Within r2SCAN-D4/SMD//B3LYP-D4, the Si–Ge bond-breaking reaction of water with SiH<sub>2</sub>(GeH<sub>3</sub>)-GeH<sub>3</sub> (a cluster mimicking SiGe) promoted by F⁻(aq) (3 further explicit waters, etchant at 1 mol/L, direct path with no adduct) (remark: this method missed its lab check; the change with temperature is unreliable; ωB97M-V's barriers for Ge and SiGe are far above those from measured etch rates) is found to have a log10 of the reaction rate per bond in 1/s from the Eyring equation at 80 °C with 1 M etchant of -2.1.

Within ωB97M-V/C-PCM//B3LYP-D4, the aqueous cleavage of the Si-O bond of Si(C2H5)(OH)2-OSiH3 (a cluster model of a low-k film or a silane's monolayer) by HF with H3O⁺ (3 further explicit waters, etchant at 1 mol/L, its parts already together, associative path) (remark: this method missed its lab check; the change with temperature is unreliable) is found to have a base-10 logarithm of the per-bond Eyring rate in s⁻¹ at 80 °C and a pre-associated etchant concentration of 1 mol L⁻¹ of 1.9.

Ge–O bond cleavage in Ge(OH)<sub>3</sub>-OGe(OH)<sub>3</sub> (a cluster model of GeO<sub>2</sub>) by Cl⁻ in aqueous solution (3 further explicit waters, etchant at 1 mol/L, associative path) was studied in PBE0-D3(BJ)/SMD//B3LYP-D4 (remark: this method missed its lab check; the change with temperature is unreliable), where its log10 of the reaction rate per bond in 1/s from the Eyring equation at 80 °C with 1 M etchant equals 1.6.

the aqueous cleavage of the Ge-O bond of Ge(OH)3-OSiH3 (a cluster model of SiGe's oxide) by HF2⁻ with NH4⁺ (3 further explicit waters, etchant at 1 mol/L, its parts already together, associative path) was studied in LC-ωPBE-D3(BJ)/SMD//B3LYP-D4 (remark: this method missed its lab check; the change with temperature is unreliable; the vibrations don't confirm a saddle), where its base-10 logarithm of the per-bond Eyring rate in s⁻¹ at 80 °C and a pre-associated etchant concentration of 1 mol L⁻¹ equals 6.1.

Within LC-ωPBE-D3(BJ)/SMD//B3LYP-D4, hydrolytic cleavage of the silicon–oxygen bond of the SiO<sub>2</sub> model compound SiF<sub>3</sub>-OSi(OH)<sub>3</sub> facilitated by aqueous H<sub>3</sub>PO<sub>4</sub> (3 further explicit waters, etchant at 1 mol/L, associative path) (remark: this method missed its lab check; the change with temperature is unreliable) is found to have a log10 of the reaction rate per bond in 1/s from the Eyring equation at 80 °C with 1 M etchant of 5.0 and a log10 of the reaction rate per bond in 1/s from the Eyring equation at 160 °C with 1 M etchant of 4.3.

the aqueous cleavage of the Si-O bond of Si(OSiH3)2F-OSiH3 (a cluster model of SiO2) by NH3 (3 further explicit waters, etchant at 1 mol/L, associative path) was studied in LC-ωPBE-D3(BJ)/SMD//B3LYP-D4 (remark: this method missed its lab check; the change with temperature is unreliable), where its log10 of the reaction rate per bond in 1/s from the Eyring equation at 80 °C with 1 M etchant equals -0.1.

the aqueous cleavage of the Si-N bond of Si(OSiH3)2(OH)-NHSiH3 (a cluster model of silicon oxynitride) by F⁻ (3 further explicit waters, etchant at 1 mol/L, associative path) was studied in ωB97M-V/C-PCM//B3LYP-D4 (remark: this method missed its lab check; the change with temperature is unreliable; ωB97M-V's Si-N barriers are far below those from measured etch rates), where its log10 of the reaction rate per bond in 1/s from the Eyring equation at 80 °C with 1 M etchant equals 1.9.

the aqueous cleavage of the B-O bond of B(OH)2-OPO(OH)2 (a cluster model of borophosphosilicate glass) by water (3 further explicit waters, in pure water, associative path) was studied in PBE0-D3(BJ)/SMD//B3LYP-D4 (remark: this method missed its lab check; the change with temperature is unreliable), where its log10 of the Eyring rate constant per bond (s⁻¹) in pure water at 80 °C equals 8.3 and its log10 of the Eyring rate constant per bond (s⁻¹) in pure water at 160 °C equals 9.1.

Within ωB97M-V/C-PCM//B3LYP-D4, the splitting of the Sn–N bond of Sn(OH)<sub>3</sub>-NHSn(OH)<sub>3</sub> (a molecular model of the oxidised surface of tin nitride) on reaction with H<sub>3</sub>PO<sub>4</sub> in water (3 further explicit waters, etchant at 1 mol/L, a path on which the metal first binds the new group) (remark: this method missed its lab check; the change with temperature is unreliable; rough, as its top isn't a saddle; the metal has fewer neighbors than in many solids, so may react far more easily than its film; the metal may hold too few waters; ωB97M-V's barriers on metals are below measured ones; forms with a further bridge, which can be much lower, were left out) is found to have a log10 of the reaction rate per bond in 1/s from the Eyring equation at 80 °C with 1 M etchant of 4.3 and a log10 of the reaction rate per bond in 1/s from the Eyring equation at 160 °C with 1 M etchant of 6.0.

Within PBE0-D3(BJ)/SMD//B3LYP-D4, the aqueous cleavage of the Hf-O bond of Hf(OH)3-OY(OH)2(H2O) (a cluster model of doped or mixed HfO2) by water (3 further explicit waters, in pure water, hydrolysis) (remark: this method missed its lab check; the change with temperature is unreliable; the metal has fewer neighbors than in many solids, so may react far more easily than its film; the metal may hold too few waters; ωB97M-V's barriers on metals are below measured ones; forms with a further bridge, which can be much lower, were left out) is found to have a log10 of the Eyring rate constant per bond (s⁻¹) in pure water at 80 °C of 4.5 and a log10 of the Eyring rate constant per bond (s⁻¹) in pure water at 160 °C of 5.8.

Within ωB97M-V/C-PCM//B3LYP-D4, Ge–H bond scission by HF<sub>2</sub>⁻(aq) in the SiGe model cluster GeH(SiH<sub>3</sub>)(OH)–H (3 further explicit waters, etchant at 1 mol/L, associative path) (remark: this method missed its lab check; the change with temperature is unreliable; ωB97M-V's barriers for Ge and SiGe are far above those from measured etch rates) is found to have a log10 of the reaction rate per bond in 1/s from the Eyring equation at 80 °C with 1 M etchant of -6.1.

the aqueous cleavage of the Si-H bond of Si(SiH3)3-H (a cluster model of silicon) by HO2⁻ (keeping its O-O bond) (3 further explicit waters, etchant at 1 mol/L, associative path) was studied in LC-ωPBE-D3(BJ)/SMD//B3LYP-D4 (remark: this method missed its lab check; the change with temperature is unreliable), where its log10 of the reaction rate per bond in 1/s from the Eyring equation at 80 °C with 1 M etchant equals -1.7.

the aqueous reaction of HF with Si(NHSiH<sub>3</sub>)<sub>2</sub>(NH<sub>2</sub>)–NHSiH<sub>3</sub> (a molecular model of silicon nitride) to cleave the Si–N linkage (3 further explicit waters, etchant at 1 mol/L, associative path) was studied in PBE0-D3(BJ)/SMD//B3LYP-D4 (remark: this method missed its lab check; the change with temperature is unreliable; probably overstates the barrier, as another protonated group would leave first; ωB97M-V's Si-N barriers are far below those from measured etch rates), where its log10 of the reaction rate per bond in 1/s from the Eyring equation at 80 °C with 1 M etchant equals 3.7.

Within LC-ωPBE-D3(BJ)/SMD//B3LYP-D4, the aqueous cleavage of the Ge-Ge bond of Ge(GeH3)(OH)2-GeH3 (a cluster model of germanium) by F⁻ with NH4⁺ (3 further explicit waters, etchant at 1 mol/L, its parts already together, associative path) (remark: this method missed its lab check; the change with temperature is unreliable; ωB97M-V's barriers for Ge and SiGe are far above those from measured etch rates) is found to have a base-10 logarithm of the per-bond Eyring rate in s⁻¹ at 80 °C and a pre-associated etchant concentration of 1 mol L⁻¹ of -7.5.

HF<sub>2</sub>⁻-mediated Si–Sn bond scission in the SiGeSn model cluster Si(OH)<sub>3</sub>-SnH<sub>3</sub> in water (3 further explicit waters, etchant at 1 mol/L, associative path) was studied in ωB97M-V/C-PCM//B3LYP-D4 (remark: this method missed its lab check; the change with temperature is unreliable), where its log10 of the reaction rate per bond in 1/s from the Eyring equation at 80 °C with 1 M etchant equals 4.8.

Within ωB97M-V/C-PCM//B3LYP-D4, OH⁻-mediated Si–O bond scission in the SiO<sub>2</sub> model cluster Si(OSiH<sub>3</sub>)<sub>2</sub>Cl-OSiH<sub>3</sub> in water (3 further explicit waters, etchant at 1 mol/L, associative path) (remark: this method missed its lab check; the change with temperature is unreliable) is found to have a log10 of the reaction rate per bond in 1/s from the Eyring equation at 80 °C with 1 M etchant of 2.3.